compound; space group; case; functional; result
CaAg₂Ga; Pnma, no. 62; -; r²SCAN; heat of formation -0.3 eV per atom
CaCuIn₂; Cmcm, no. 63; -; r²SCAN; bulk modulus 58 GPa
Sr₃Zr₂O₇; Cmcm, no. 63; (0 0 1) slab; r²SCAN; surface energy 1.2 J m⁻²
chalcopyrite BeSnP₂; -; -; HSE06; net magnetic moment μ 0.0 Bohr magnetons per atom
BaSbO₂Br; Cmcm, no. 63; -; HSE06; calculated electronic band gap 3.9 eV
gahnite (zinc aluminate); -; -; r²SCAN; net magnetic moment μ 0.0 Bohr magnetons per atom
Ba₃MnTa₂O₉ (barium manganese tantalate); P3̄m1, no. 164; -; r2SCAN+U; mean atomic volume 14 Å³ per atom
Nb₃ZnC; Cmcm, no. 63; -; r²SCAN; mean atomic volume 15 Å³ per atom
AgZnInS₃; Cm, no. 8; -; strained cells' levels (r2SCAN, without spin-orbit coupling); conduction-band deformation potential 4.8 eV
Y₃As₂Te; P3̄m1, no. 164; -; the Boltzmann equation for a metal (r2SCAN, scaled by Ziman's formula, with PBEsol's spin-orbit correction); phonon contribution to the electrical resistivity at 77 K (Ziman formula) 2.97 μΩ-cm
Li₃As (lithium arsenide); P6₃/mmc, no. 194; element: Li; r2SCAN, harmonic; 1D u_rms(Li) at 298 K (r2SCAN) 0.148 Å
MgHgZn₂Te₄; I4̄2m, no. 121; -; TASK; excess of the minimum direct energy gap over E_g (DFT, TASK functional) 0.00 eV